DFT results

[GGA-PBEsol] In3As2Sb (P-3m1), neutral In vacancy (next to 6 As), 24-atom cell: mean density of states in a window of roughly ±0.4 eV centred on EF = 0.520 states/eV per atom
[HSE] trigonal In₂Ti₈C₃N₃ (P3̄m1, No. 164): mean density of states in a window of roughly ±0.4 eV centred on EF = 0.258 states/eV per atom, polycrystalline shear modulus in the Voigt-Reuss-Hill approximation = 145.4 GPa, E_VRH = 350.0 GPa, elastic stiffness constant C11 = 419.8 GPa, elastic stiffness constant C12 = 102.0 GPa, elastic stiffness constant C13 = 94.91 GPa
[HSE] orthorhombic Al₄Cu₂Ir (Cmmm, No. 65), Ag incorporated on the Cu sublattice (Ag_Cu), 12.5% Ag: mean density of states in a window of roughly ±0.4 eV centred on EF = 0.180 states/eV per atom
[HISS] hexagonal In₆Au₄Ba (P6̄m2, No. 187), Ag incorporated on the In sublattice (Ag_In) (11-fold site), 1 in 18: mean density of states in a window of roughly ±0.4 eV centred on EF = 0.303 states/eV per atom